Calculated properties

According to transition-state theory on rev-vdW-DF2//r2SCAN+rVV10, the reaction MoO2Br2 → MoO2Br* + Br* at a full inhibitor layer of butanethiol (bound by BuSH → C4H9S* + ½ H2; 6.1 per nm²) on bare W(110) (1.48 nm² cell, gas at 10 Pa) (remark: not checked against measurements; from a constrained structure, not a true saddle; the inhibitors move aside, over an unknown barrier; the top may be a constrained point on the way into the layer; with estimated vibrations) has a lg(k_rev/s⁻¹), T = 400 °C of -7.9 and a base-10 logarithm of the reactive sticking coefficient, 400 °C of -24.1.
According to rev-vdW-DF2//r2SCAN+rVV10, the reaction [C7H5O2]* + MoO2Cl2 → Cl* + [C7H5O2]MoO2Cl at a full inhibitor layer of benzoic acid (bound by PhCOOH + OH* → C7H5O2* + H2O; 3.4 per nm²) on a-SiO2 (4.1 OH/nm²) (1.45 nm² cell) (remark: not checked against measurements; one patch of a glass that a learned potential made; the by-product is still bonded; the slab has a lower form) has a reaction energy from separated reactants to an intermediate with the byproduct still bound of 0.77 eV.